Simulation summary

Calculations on I-42d ZnGeAs2(100) on F-43m CuBr(100), fit 2 with r2SCAN+rVV10 (remark: not checked against measurements) yield a barrier height for holes going from ZnGeAs$_2$ to CuBr of -0.43 eV and a barrier height for electrons going from CuBr to ZnGeAs$_2$ of -0.70 eV.
With r2SCAN+rVV10 with HSE06 band edges, we obtain for P-31m SrSb2O6(10-11) on F-43m BN(110) a barrier height for holes going from SrSb$_2$O$_6$ to BN of -2.26 eV and a barrier height for electrons going from BN to SrSb$_2$O$_6$ of -3.20 eV.